Formula  Space group  Theory  Remark  ΔE_f [eV/atom]
Cd5ZnO6  Amm2  PBEsol  -  -1.07
Bi3SbTe6  R-3m  r2SCAN+rVV10  doubtful: it includes the strain energy of another functional's geometry  -0.23